Computed values

YZrInGa in F-43m
functional: SOGGA
lowest zone-center optical phonon frequency (negative if imaginary): 132.0 1/cm

ThLi2Cs2O4 in C2/m, using the Rb2Li2ThO4 cell parameters
functional: DFT (PBEsol)
lowest zone-center optical phonon frequency (negative if imaginary): 44.08 1/cm
ε∞ (isotropic average): 3.763
n∞ (orientational average): 1.940

LuYO3 in Pnma
functional: DFT (PBEsol)
lowest zone-center optical phonon frequency (negative if imaginary): -53.43 1/cm
ε∞ (isotropic average): 4.528
n∞ (orientational average): 2.128

RhCr in P4/mmm
functional: HSE12
lowest zone-center optical phonon frequency (negative if imaginary): 165.5 1/cm

Zn2HgCdSe4 in P3m1, 2 GPa
functional: DFT (r2SCAN)
lowest zone-center optical phonon frequency (negative if imaginary): 16.53 1/cm

AgAu3 in Pmm2, 1.5 GPa
functional: DFT (r2SCAN)
lowest zone-center optical phonon frequency (negative if imaginary): 46.42 1/cm

B3P2Sb in P-4m2
functional: DFT (r2SCAN)
lowest zone-center optical phonon frequency (negative if imaginary): 106.0 1/cm

Nb2O2IBr3 in P1, uniaxial [010] strain of +1%
functional: HSE06+D3(BJ)
lowest zone-center optical phonon frequency (negative if imaginary): 65.74 1/cm

YLaS2 in R-3m
functional: DFT (PBEsol)
lowest zone-center optical phonon frequency (negative if imaginary): 111.9 1/cm
ab-plane electron-phonon resistivity at 300 K: 15.97 uOhm cm
phonon-limited resistivity along the c axis at 300 K: 14.78 uOhm cm
electron-phonon coupling parameter: 0.383
electronic mean free path at T = 300 K: 7.789 nm

In4NPAs2 in I-4
functional: PET-OMAD-S+D3(BJ) (machine-learned potential)
lowest zone-center optical phonon frequency (negative if imaginary): 55.09 1/cm

TaHf3N in Pm-3m
functional: DFT (r2SCAN)
lowest zone-center optical phonon frequency (negative if imaginary): 119.5 1/cm

Ni3Sc2Ca in P4/mmm
functional: PET-OMat-S (machine-learned potential)
lowest zone-center optical phonon frequency (negative if imaginary): 77.00 1/cm

SrPbF6 in Fm-3m
functional: DFT (PBEsol)
lowest zone-center optical phonon frequency (negative if imaginary): -26.81 1/cm
ε∞ (isotropic average): 2.019
n∞ (orientational average): 1.421
ne − no: 0.000

SnAl2MgO6 in R3
functional: DFT (r2SCAN)
lowest zone-center optical phonon frequency (negative if imaginary): 224.0 1/cm
ε∞ (isotropic average): 3.398
n∞ (orientational average): 1.843
ne − no: -0.038

In2Sc3Lu2N7 in R3m
functional: DFT (PBEsol)
lowest zone-center optical phonon frequency (negative if imaginary): 50.71 1/cm

TaTi3C in Pm-3m
functional: LDA+SOC
lowest zone-center optical phonon frequency (negative if imaginary): 164.2 1/cm

SnSi6C in Pm, biaxial ε∥ = -1.5%, (100) plane
functional: PET-OMat-S (machine-learned potential)
lowest zone-center optical phonon frequency (negative if imaginary): 62.84 1/cm

TaBrCl in P3m1
functional: HSE06+D3(BJ)
remark: doubtful: the cells may be in different spin or electronic states, so their differences needn't come from the stated change
lowest zone-center optical phonon frequency (negative if imaginary): 143.6 1/cm

NiAg2GeS4 in I-4
functional: PET-OMat-S (machine-learned potential)
lowest zone-center optical phonon frequency (negative if imaginary): 41.74 1/cm

Cd3Hg2S5 in R3m, -3% uniaxial strain along [0001]
functional: DFT (r2SCAN)
lowest zone-center optical phonon frequency (negative if imaginary): 18.70 1/cm

HgAl2Se2Te2 in C2
functional: DFT (r2SCAN)
lowest zone-center optical phonon frequency (negative if imaginary): 35.85 1/cm

AlNi2Ta in P4/mmm
functional: PET-OMat-S (machine-learned potential)
lowest zone-center optical phonon frequency (negative if imaginary): 133.6 1/cm

VLiNaKS4 in I-4, using the KNaLiVSe4 cell parameters
functional: DFT (PBEsol)
lowest zone-center optical phonon frequency (negative if imaginary): 68.40 1/cm
ε∞ (isotropic average): 4.539
n∞ (orientational average): 2.130

AcGaF6 in R-3m, at 8 GPa
functional: hybrid DFT (HSE06)
lowest zone-center optical phonon frequency (negative if imaginary): -87.93 1/cm

Au2ThRb2Se4 in C2/m, using the Rb2ThAu2Te4 cell parameters
functional: DFT (PBEsol)
lowest zone-center optical phonon frequency (negative if imaginary): 17.01 1/cm

EuOH in R-3m
functional: PET-OMat-S (machine-learned potential)
lowest zone-center optical phonon frequency (negative if imaginary): 93.65 1/cm

Mo2SeTe3 in Pm, uniaxial [100] strain of -3%
functional: rVV10
lowest zone-center optical phonon frequency (negative if imaginary): 93.87 1/cm

GaNiTi in I4mm
functional: DFT (r2SCAN)
lowest zone-center optical phonon frequency (negative if imaginary): 186.7 1/cm
ab-plane electron-phonon resistivity at 300 K: 57.91 uOhm cm
phonon-limited resistivity along the c axis at 300 K: 35.49 uOhm cm
electron-phonon coupling parameter: 0.648
electronic mean free path at T = 300 K: 3.133 nm

Ba2AuO2Cl in R-3m, +1% biaxial strain in the (11-20) plane
functional: DFT (r2SCAN)
lowest zone-center optical phonon frequency (negative if imaginary): 41.42 1/cm
ε∞ (isotropic average): 3.460
n∞ (orientational average): 1.860

CoNiCu in P4mm
functional: EAM (force field)
lowest zone-center optical phonon frequency (negative if imaginary): 99.45 1/cm

AlGa4SbAs4 in R3m
functional: DFT (PBEsol)
lowest zone-center optical phonon frequency (negative if imaginary): 37.38 1/cm

SnCd2O4 in Pbam, biaxial ε∥ = +2.4%, (100) plane
functional: hybrid DFT (HSE06)
lowest zone-center optical phonon frequency (negative if imaginary): 57.94 1/cm